| compound | symmetry | system | method | remark | m$_{loc}$(Ni defect), sign relative to the total moment of the cell [μ_B] |
|---|---|---|---|---|---|
| Al3Ti | I4/mmm | Ni on Al's site, the 2b Al site, D022 structure | RPBE | it's magnetic in only some functionals | 0.00 |